DFT results

HfPd₃ [#166] was studied in r2SCAN, where its Hf-5d N(EF) per eV per Hf atom equals 0.26 and its Pd-4d N(EF) per eV per Pd atom equals 0.13.
Ti₆WAl₅ [#65] was studied in r2SCAN, where its calculated band gap including spin-orbit coupling equals 0.00 eV.
Within r2SCAN+rVV10, Ca₂BiS [#166] is found to have an average volume per atom of 27.4 Å³ per atom.
CaCu₂GaSi [#44] was studied in r2SCAN, where its calcium electric field gradient (Vzz) equals 1.48 ×10²¹ V/m², its ηQ(Ca) equals 0.33, its abs(CQ) for Ca equals 1.46 MHz, its highest-frequency Ca NQR line equals 0.310 MHz, its gallium electric field gradient (Vzz) equals -2.31 ×10²¹ V/m² and its ηQ(Ga) equals 0.32.